r²SCAN gives Cu(Hg) (next to 2 Se and 2 Te) in MgHg3Se2Te2 [Pmm2] (1/12 substitution) a substitutional energy of 0.47 eV. PET-OMAD-S (machine-learned potential) gives Ge(Ga) in ScGaAl [P-6m2] (1/12 substitution) a substitutional energy of 0.09 eV. HSE06 predicts that S substituting for O in La5B2N4O2 [P-1] (1 in 4) has a substitutional energy of 1.89 eV. PET-OMat-S (machine-learned potential) gives La substituting for Gd (site 2 of 3) in monoclinic Gd2O3 [C2/m] (1 in 12) a substitutional energy of 0.15 eV. r²SCAN predicts that Zr substituting for Hf in HfNi2B2 [I4/mmm] (1 in 5) has a substitutional energy of 0.05 eV. vdW-DF3-opt1 gives W(Ta) in TaRuPt2 [P4/mmm] (1/8 substitution) (remark: doubtful: it includes the strain energy of another functional's geometry) a substitutional energy of 1.77 eV. HSE06 gives Ir(Ca) in ilmenite-type CaSnO3 (1/8 substitution) (remark: doubtful: it includes the strain energy of another functional's geometry) a substitutional energy of 9.02 eV. SevenNet-l3i5 (machine-learned potential) gives Cl(O) (site 3 of 4) in Ba2LaCu3O7 [P4mm] (1/28 substitution) a substitutional energy of 1.33 eV.